compound  system  theory  remark  result
gaseous SiF(OMe)  name: fluoro(methoxo)silicon  ωB97M-V//ωB97X-D3(BJ)  not checked against measurements; the ion is at best metastable  adiabatic electron affinity -0.13 eV; anion vertical detachment energy 0.21 eV
gaseous SiH2(C2H4)  name: (ethylene)dihydridosilicon  PBE0-D3(BJ)//ωB97X-D3(BJ)  not checked against measurements; the ion is at best metastable  adiabatic electron affinity (the anion is rearranged) -0.41 eV; anion vertical detachment energy (the anion is rearranged) 1.23 eV
gaseous ClO2  name: chlorine dioxide  ωB97M-V//ωB97X-D3(BJ)  -  adiabatic electron affinity 2.12 eV
gaseous CF3OCF3  name: bis(trifluoromethyl) ether  r2SCAN-D4//ωB97X-D3(BJ)  not checked against measurements  adiabatic electron affinity (the anion is in loosely held pieces) 0.47 eV; anion vertical detachment energy (the anion is in loosely held pieces) 4.58 eV
gaseous IrCp(CO)(SMe2)  name: carbonyl(cyclopentadienyl)(dimethyl sulfide)iridium  PBE0-D3(BJ)//ωB97X-D3(BJ)  not checked against measurements; the ion is at best metastable; a dipole-bound anion wouldn't show in this basis  adiabatic electron affinity (the anion is in loosely held pieces) -0.21 eV
gaseous ZrCl2I  name: dichloroiodozirconium  ωB97M-V//ωB97X-D3(BJ)  not checked against measurements; a ground state's spin is unsure  adiabatic electron affinity 1.60 eV
gaseous ZnEt(OtBu)  name: (tert-butoxo)(ethyl)zinc  ωB97M-V//ωB97X-D3(BJ)  not checked against measurements; the ion is at best metastable  adiabatic electron affinity -0.14 eV; anion vertical detachment energy 0.79 eV
gaseous SnH2Me2  name: dihydridodimethyltin  ωB97M-V//ωB97X-D3(BJ)  not checked against measurements; the ion is at best metastable  adiabatic electron affinity -0.73 eV; anion vertical detachment energy 0.64 eV
gaseous Co(CO)2  name: dicarbonylcobalt  PBE0-D3(BJ)//ωB97X-D3(BJ)  not checked against measurements; the double hybrid and the other functionals disagree; a ground state's spin is unsure  adiabatic electron affinity 0.88 eV; anion vertical detachment energy 1.00 eV
gaseous Ir(OMe)  name: methoxoiridium  ωB97M-V//ωB97X-D3(BJ)  not checked against measurements; a ground state's spin is unsure  adiabatic electron affinity 1.28 eV
gaseous SnCl2(NHtBu)  name: (tert-butylamido)dichlorotin  ωB97M-V//ωB97X-D3(BJ)  not checked against measurements  adiabatic electron affinity 3.36 eV
gaseous C4H2  name: butadiyne  B2GP-PLYP-D3(BJ)//ωB97X-D3(BJ)  the ion is at best metastable  adiabatic electron affinity -0.38 eV
gaseous SeH(vinyl)  name: hydrido(vinyl)selenium  PBE0-D3(BJ)//ωB97X-D3(BJ)  not checked against measurements; the ion is at best metastable  adiabatic electron affinity -0.73 eV; anion vertical detachment energy 1.21 eV
gaseous i-C3F7CN  name: heptafluoroisobutyronitrile  ωB97M-V//ωB97X-D3(BJ)  not checked against measurements  adiabatic electron affinity (the anion is much stretched) 1.24 eV; anion vertical detachment energy (the anion is much stretched) 3.92 eV
gaseous Ti(OMe)3  name: trimethoxotitanium  B2GP-PLYP-D3(BJ)//ωB97X-D3(BJ)  not checked against measurements; more diffuse functions might bind the anion more  adiabatic electron affinity -0.03 eV; anion vertical detachment energy 0.08 eV
gaseous GaH2(NHMe)  name: dihydrido(methylamido)gallium  r2SCAN-D4//ωB97X-D3(BJ)  not checked against measurements; the ion is at best metastable  adiabatic electron affinity 0.01 eV; anion vertical detachment energy 0.71 eV
gaseous Cu(nacnac)(NH3)  name: ammine(N,N'-dimethyl-2,4-pentanediiminato)copper  r2SCAN-D4//ωB97X-D3(BJ)  not checked against measurements; the ion is at best metastable; a dipole-bound anion wouldn't show in this basis  adiabatic electron affinity (the anion is in loosely held pieces) -0.48 eV
gaseous SeS  name: selenium monosulfide  r2SCAN-D4//ωB97X-D3(BJ)  this method's mean absolute error is over its lab check's limit  adiabatic electron affinity 1.70 eV
gaseous GeMe(OMe)3  name: trimethoxy(methyl)germane  r2SCAN-D4//ωB97X-D3(BJ)  not checked against measurements; the ion is at best metastable  adiabatic electron affinity -0.19 eV; anion vertical detachment energy 1.69 eV
gaseous SiEt3  name: triethylsilicon  r2SCAN-D4//ωB97X-D3(BJ)  this method's mean absolute error is over its lab check's limit  adiabatic electron affinity 0.84 eV
gaseous Ru(NH2)2  name: diamidoruthenium  r2SCAN-D4//ωB97X-D3(BJ)  not checked against measurements; a ground state's spin is unsure; a structure keeps a stray imaginary mode  adiabatic electron affinity 1.02 eV
gaseous TaMe2  name: dimethyltantalum  ωB97M-V//ωB97X-D3(BJ)  not checked against measurements; a ground state's spin is unsure  adiabatic electron affinity 0.46 eV
gaseous MoO  name: molybdenum monoxide  ωB97M-V//ωB97X-D3(BJ)  not checked against measurements; a ground state's spin is unsure  adiabatic electron affinity 1.18 eV; anion vertical detachment energy 1.19 eV
gaseous AsMe(NHMe)  name: methyl(methylamido)arsenic  ωB97M-V//ωB97X-D3(BJ)  not checked against measurements  adiabatic electron affinity 0.60 eV
gaseous GaMe(AsH3)  name: (arsine)(methyl)gallium  PBE0-D3(BJ)//ωB97X-D3(BJ)  not checked against measurements; more diffuse functions might bind the anion more; the ion is at best metastable  adiabatic electron affinity 0.15 eV; anion vertical detachment energy 0.26 eV
gaseous guan  name: the neutral radical of the N,N'-diisopropyl-2-dimethylamidoguanidinato ligand  ωB97M-V//ωB97X-D3(BJ)  -  adiabatic electron affinity 2.02 eV
gaseous SO  name: sulfur monoxide  ωB97M-V//ωB97X-D3(BJ)  -  adiabatic electron affinity 1.13 eV
gaseous SiF(OtBu)  name: (tert-butoxo)fluorosilicon  ωB97M-V//ωB97X-D3(BJ)  not checked against measurements; the ion is at best metastable  adiabatic electron affinity -0.18 eV
gaseous BCl2(NHtBu)  name: (tert-butylamino)dichloroborane  ωB97M-V//ωB97X-D3(BJ)  not checked against measurements; the ion is at best metastable; a dipole-bound anion wouldn't show in this basis  adiabatic electron affinity -0.69 eV
gaseous SeOF3  name: trifluorooxoselenium  B2GP-PLYP-D3(BJ)//ωB97X-D3(BJ)  -  adiabatic electron affinity 5.17 eV
gaseous Hf(NH2)(NMe2)3  name: amidotris(dimethylamido)hafnium  ωB97M-V//ωB97X-D3(BJ)  not checked against measurements; the ion is at best metastable  adiabatic electron affinity -0.77 eV; anion vertical detachment energy 0.32 eV
gaseous In(NMe2)  name: (dimethylamido)indium  r2SCAN-D4//ωB97X-D3(BJ)  not checked against measurements; more diffuse functions might bind the anion more  adiabatic electron affinity 0.30 eV; anion vertical detachment energy 0.29 eV